DFT results

Q: What does r2SCAN+rVV10 give for PtTe2 [R-3m]?
A: The abs. cross section per particle volume (small sphere in water, 400–700 nm) is 14 μm²/μm³ and the abs. cross section per particle volume (small sphere in water, 700–1350 nm) is 4.2 μm²/μm³.